Simulation summary

According to ωB97M-V/SMD//B3LYP-D4, the first transition state in the aqueous oxidation of the Ge-Si bond of Ge(SiH3)3-SiH3 (a cluster model of SiGe) by H2O2 with HF (3 further explicit waters, etchant at 1 mol/L, its parts already together, multistep oxidation; at this point: Si-O forms and 2 H transfers) has a WBI(Ge–Si_leaving) of 0.90, an IAO partial charge of the central Ge of -0.32 e and an IAO charge on the leaving Si of 0.56 e.
According to ωB97M-V/SMD//B3LYP-D4, the first transition state in the aqueous oxidation of the Ge-Si bond of GeH2(OH)-SiH3 (a cluster model of SiGe) by H2O2 with HCl (3 further explicit waters, etchant at 1 mol/L, its parts already together, multistep oxidation; at this point: Si-O forms and H transfer) has a WBI(Ge–Si_leaving) of 0.73, an IAO partial charge of the central Ge of 0.47 e and an IAO charge on the leaving Si of 0.67 e.
According to ωB97M-V/SMD//B3LYP-D4, the first transition state in the aqueous oxidation of the Ge-Si bond of Ge(SiH3)(OH)2-SiH3 (a cluster model of SiGe) by HO2⁻ (2 further explicit waters, etchant at 1 mol/L, multistep oxidation; at this point: Si-O forms) has a WBI(Ge–Si_leaving) of 0.92, an IAO partial charge of the central Ge of 0.84 e and an IAO charge on the leaving Si of 0.42 e.
At the ωB97M-V/SMD//B3LYP-D4 level, the transition state in the aqueous oxidation of the Ge-Si bond of GeH3-SiH3 (a cluster model of SiGe) by H2SO5 (3 further explicit waters, etchant at 1 mol/L, its parts already together, one-step oxidation; at this point: Ge-O forms, Si-O forms, Ge-Si breaks, O-O breaks and 2 H transfers) shows a WBI(Ge–Si_leaving) of 0.76, an IAO partial charge of the central Ge of 0.18 e, an IAO charge on the leaving Si of 0.63 e and a Wiberg bond index (WBI) for the incipient Ge–O bond of 0.14.